Calculated properties

formula & space group & system & method & N(E) within ~0.2 eV of E$_F$ [states/eV per atom] \\
\hline
La2PtSn2 & C2/m & (010) surface, 4.6 Å film & PBEsol & 0.706 \\